formula & symmetry & system & method & result \\
\hline
Fe5NiGa2 & I4/mmm & -1% biaxial strain in the (100) plane & PBEsol & near-Fermi-level density of states (DOS, window half-width ≈ 0.2 eV) 0.758 states/eV per atom; spin polarization near E_F -33.72 %; largest local magnetic moment (spin contribution) 2.352 μ_B; energy relative to the unstrained structure 3.001 meV per atom; mean in-plane normal stress in the tension-positive convention -4.170 GPa \\
TiNi2As2 & P-3m1 & - & HSE06 & near-Fermi-level density of states (DOS, window half-width ≈ 0.2 eV) 0.401 states/eV per atom; elastic stiffness constant C11 234.3 GPa; elastic stiffness constant C12 133.2 GPa; elastic stiffness constant C13 107.5 GPa; elastic stiffness constant C33 204.4 GPa; elastic stiffness constant C44 2.41 GPa \\